Simulation summary

formula & space group & system & functional & computed electronic band gap [eV] \\
\hline
HfTiZr2O8 & P-42m & +3% uniaxial strain along [001] & GW (G0W0 from PBE) & 4.92 \\
Sr2ZrHfO6 & I4/m & - & HSE06@PBE & 5.75 \\